Calculated properties

## TiVSi₄ [Amm2], constrained to the TiNbSi₄ lattice
DFT (PBE) results
mean distance to the nearest neighbour: 2.520 Å
mean distance from the V site to its 10 nearest neighbours: 2.668 Å